Simulation summary

* triclinic AgRuCl₄ [P1̄, #2]: r2SCAN+rVV10 shortest Ru–Cl bond length 2.35 Å, shortest Ag–Cl bond length 2.56 Å
* CrPt2Cu [P4/mmm]: r2SCAN interband contribution to ε_2 at 3 eV 17, interband contribution to ε_2 at 5 eV 6.2